Calculated properties

With r2SCAN+rVV10, we obtain for a loss peak (mostly the O-H stretch of weakly hydrogen-bonded OH bonded to Al) in the infrared difference spectrum (after less before, reacting groups only, field normal to the surface, 20 cm-1 line width) of the step O-H* + MoO2Cl2 → O-MoO2Cl* + HCl on AlN(10-10) surface with each top-layer Al capped by one OH and each top-layer N by one H (0.9 nm² per periodic cell) (remark: not checked against measurements; the product may have lower forms) an infrared intensity lost (per cell, as that of one line of the same height) of 54 km/mol.
With r2SCAN+rVV10, we obtain for a loss peak (mostly the antisymmetric N-H stretch of NH2 bonded to Si) in the infrared difference spectrum (after less before, reacting groups only, field normal to the surface, 20 cm-1 line width) of the step N-H* + HfCl4 → N-HfCl3* + HCl on amorphous Si3N4 with 4.3 NH2 and 4.3 NH per nm² (1.2 nm² cell) (remark: not checked against measurements; one small patch, and a learned potential made the glass; the product may have lower forms) an infrared intensity lost (per cell, as that of one line of the same height) of 2.6 km/mol.
With r2SCAN+rVV10, we obtain for a loss peak (mostly the O-H stretch of hydrogen-bonded OH bonded to Si) in the infrared difference spectrum (after less before, reacting groups only, field normal to the surface, 20 cm-1 line width) of the step O-Hf(OMe)3* → O-HfH(OMe)2* + H2C=O (earlier: Hf(OMe)4 monomer binds at O-H and loses OMe as MeOH) on hydroxylated α-cristobalite SiO2(101) (single silanols, 4.9 OH/nm²) (1.6 nm² per periodic cell) (remark: not checked against measurements; the product may have lower forms) an infrared intensity lost (per cell, as that of one line of the same height) of 260 km/mol.
With r2SCAN+rVV10, we obtain for a loss peak (mostly the O-H stretch of weakly hydrogen-bonded OH bonded to two Al) in the infrared difference spectrum (after less before, reacting groups only, field normal to the surface, 20 cm-1 line width) of the step O-SiMe3* + ZnEt2 → O-ZnEt* + SiMe3Et (earlier: SiMe3(NMe2) binds at O-H and loses NMe2 as HNMe2) on OH-terminated α-Al2O3(0001) with 15.3 bridging OH nm⁻² (1.4 nm² per periodic cell) (remark: not checked against measurements; the product may have lower forms) an infrared intensity lost (per cell, as that of one line of the same height) of 54 km/mol.
With r2SCAN+rVV10, we obtain for a loss peak (mostly the antisymmetric N-H stretch of NH2 bonded to two Hf) in the infrared difference spectrum (after less before, reacting groups only, field normal to the surface, 20 cm-1 line width) of the step N-H* + HfCl4 → N-HfCl3* + HCl on aminated monoclinic HfO2(001), with 3.8 bridging NH2 and 3.8 bridging OH per nm² (1.1 nm² cell) (remark: not checked against measurements; the product may have lower forms) an infrared intensity lost (per cell, as that of one line of the same height) of 3.8 km/mol.
Calculations on a loss peak (mostly the bend of OH bonded to Ga and In) in the infrared difference spectrum (after less before, reacting groups only, field normal to the surface, 20 cm-1 line width) of the step O-AlCl2* + H2O → O-AlCl(OH)* + HCl (earlier: AlCl3 monomer binds at O-H and loses Cl as HCl) on amorphous InGaZnO4 surface with 6.9 OH groups per nm² (1.2 nm² per periodic cell) with r2SCAN+rVV10 (remark: not checked against measurements; one small patch, and a learned potential made the glass; noisy force constants; the product may have lower forms) yield an infrared intensity lost (per cell, as that of one line of the same height) of 5.6 km/mol.